Cu3Ba2LuO6 in P4/mmm, +2% biaxial strain parallel to (110) | PET-OMat-S (machine-learned potential) | elastic strain energy: 6.240 meV/atom | average in-plane stress (σ_xx + σ_yy)/2 (tensile > 0): 3.221 GPa
AlGaSb2 in R3m, sheared by +1.12% between the [1-100] and [11-20] axes | CHGNet 0.3.0+D3(BJ) (machine-learned potential) | elastic strain energy: 0.114 meV/atom | shear stress τ: 0.057 GPa
Ni2CoRuSi8 in P2/m, -1.2% biaxial strain parallel to (001) | PET-OMat-S (machine-learned potential) | elastic strain energy: 1.881 meV/atom | average in-plane stress (σ_xx + σ_yy)/2 (tensile > 0): -1.779 GPa
MgCaGe in F-43m, -3% biaxial (111) strain at constant perpendicular cell length | PBE+D3 | elastic strain energy: 15.83 meV/atom | average in-plane stress (σ_xx + σ_yy)/2 (tensile > 0): -3.571 GPa
A15 PbV3, +0.8% uniaxial strain parallel to [111] | SevenNet-0 (machine-learned potential) | elastic strain energy: 0.193 meV/atom | σ_uniaxial (tensile > 0): 0.494 GPa
Al2Mo3Nb3 in R32, -2% biaxial strain parallel to (0001) | PET-OMat-S (machine-learned potential) | elastic strain energy: 11.02 meV/atom | average in-plane stress (σ_xx + σ_yy)/2 (tensile > 0): -5.600 GPa
A15 AlNb3 in Pm-3n, +0.5% biaxial strain parallel to (110) | PBEsol (remark: doubtful) | elastic strain energy: -1.718 meV/atom
ZnHgBa2O4 in P2, +3% biaxial strain parallel to (100) | MACE-MPA-0 (machine-learned potential) | elastic strain energy: 10.12 meV/atom | average in-plane stress (σ_xx + σ_yy)/2 (tensile > 0): 2.783 GPa
AsTe in Fm-3m, +0.5% biaxial strain parallel to (111) | PBE | elastic strain energy: 0.109 meV/atom | average in-plane stress (σ_xx + σ_yy)/2 (tensile > 0): 0.220 GPa
tetragonal TiCaO3 perovskite, -1.2% biaxial strain parallel to (001) | rigid-ion Morse (force field) | elastic strain energy: 2.951 meV/atom | average in-plane stress (σ_xx + σ_yy)/2 (tensile > 0): -3.545 GPa
VKRb2F6 in Fm-3m, -3.6% uniaxial strain parallel to [111] | PET-OMat-S (machine-learned potential) | elastic strain energy: 2.225 meV/atom | σ_uniaxial (tensile > 0): -1.105 GPa
Sn2Au2CuAg in Immm, +0.75% uniaxial strain parallel to [001] | PET-OMat-S (machine-learned potential) | elastic strain energy: 0.217 meV/atom | σ_uniaxial (tensile > 0): 0.460 GPa